Computed values

Compound  Symmetry  Theory  Magnetic moment [μB/atom]
Cs1 In1 O2  P63/mmc, #194  r2SCAN  0.00